First-principles data

When NiP (Pbca) is calculated with r2SCAN, the ρ is 5.96 g/cm3, the energy of cohesion is 4.49 eV/atom and the electronic DOS g(EF) is 0.293 per eV per atom. We ran r²SCAN+rVV10 on Ti₅Cu₃ (P4/mmm, #123) and found that its formation enthalpy is -0.10 eV/atom. We ran r2SCAN on wurtzite BeS and found that its V/N is 14.5 A^3/atom. When TaNbO₄ (C2/m, #12) is calculated with G0W0 with spin-orbit coupling, the computed energy band gap is 0.82 eV. When Pb8Ge7RuF48 (P-1) is calculated with PBE0 (remark: the magnetic order is undecided), the net magnetization is 0.03 Bohr magnetons per atom. When Cu₂InAlSeS₃ (P1, #1) is calculated with HSE06 with spin-orbit coupling where it matters, at 300 K, the density of states effective mass of holes calculated with the HSE06 hybrid functional is 1.52 m₀. We ran PBEsol on Hf₅NbN₆(10-1) surface (C2/m, #12) and found that its surface energy per unit area is 1.64 J/m2. We ran r2SCAN on Sc₅Pt₂Bi (I4/mcm, #140) and found that its ρ is 7.90 g/cm3, its E_compound − E_competing phases is 38 meV atom⁻¹, its energy of cohesion is 5.18 eV/atom and its electronic DOS g(EF) is 0.92 per eV per atom. We ran r²SCAN+U on Fe₇Si₄O₁₆ (P1, #1) and found that its V/N is 11.1 A^3/atom. We ran r2SCAN on Hf3Tc2Pt (P4/mmm) and found that its rigidity modulus is 91 GPa and its Young's modulus E is 236 GPa. When icosahedral boron arsenide (B₆As) is calculated with r2SCAN, the ρ is 3.60 g/cm3, the E_compound − E_competing phases is -180 meV atom⁻¹ and the energy of cohesion is 5.93 eV/atom. In the lab, it shows a density of 3.59 g/cm³ (boron carbide type, rhombohedral, 300 K, pycnometric). When ZnCN2 (R-3m) is calculated with r2SCAN, the ρ is 4.13 g/cm3, the E_compound − E_competing phases is 52 meV atom⁻¹ and the energy of cohesion is 4.76 eV/atom.